First-principles data

amorphous HfO2 surface with OH at an areal density of 6.7 nm⁻², surface Hf atom (bonded to 6 O, and to Cl of the adsorbate; 3.2 Å below the adsorbate-free surface's top heavy atom) beside reacted SiCl4 (split into Cl3Si (on O) and Cl (on Hf)), areal coverage of 0.84 per square nanometer by r2SCAN on r2SCAN+rVV10 geometries (remark: one small patch, and a learned potential made the glass; other products may be lower) → Bader charge on Hf in the ground state 2.62 e, Bader atomic charge q(Hf) in the core-hole final state, hole charge counted 2.75 e